HSE gives Nb2TiVO8 (space group Cmmm) a net moment of 0.25 μB per atom.
HSE predicts that intermetallic RhPdNiAl (space group F-43m) (remark: doubtful: the run may have ended in a false, metastable or unconverged electronic or spin state) has a net moment of 0.31 μB per atom.
r²SCAN predicts that a (100) slab of MnGe4Se5 (~9 Å thick) has a net moment of 0.50 μB per atom.
r²SCAN predicts that a (11-20) slab of zirconium chromium aluminum carbide (ZrCrAlC) (space group P-6m2) (film 4.6 angstroms in thickness) has a net moment of 0.02 μB per atom.